Within GGA-PBE, CrLaKO4 in Cmmm (Amm2 chemical order, 67% hetero-pairs) is found to have a net spin moment of 0.3 Bohr magnetons per atom. Within GGA-PBEsol, FeAg2GeTe4 in I-42m (remark: not the ground state) is found to have a net spin moment of 0.4 Bohr magnetons per atom. Co2SiGe in P4/mmm (-2% uniaxial strain along [110]) was studied in r²SCAN, where its net spin moment equals 0.5 Bohr magnetons per atom. Within r²SCAN, Ni3CdCs4F12 in R-3m (under biaxial strain of +1.2% in the (0001) plane) is found to have a net spin moment of 0.3 Bohr magnetons per atom. Within DFT-LDA, CeLaBr6 in P-6 (-1.5% uniaxial strain parallel to [0001]) is found to have a net spin moment of 0.1 Bohr magnetons per atom. CoKO2 in Cmme (under biaxial strain of +2% in the (110) plane) was studied in GGA-PBEsol, where its net spin moment equals 0.0 Bohr magnetons per atom. Ru2LaNaO6 in Amm2 was studied in GGA-PBEsol, where its net spin moment equals 0.1 Bohr magnetons per atom. Within DFT-LDA, hexagonal FeTe in P63/mmc (started as Pnma) is found to have a net spin moment of 0.6 Bohr magnetons per atom.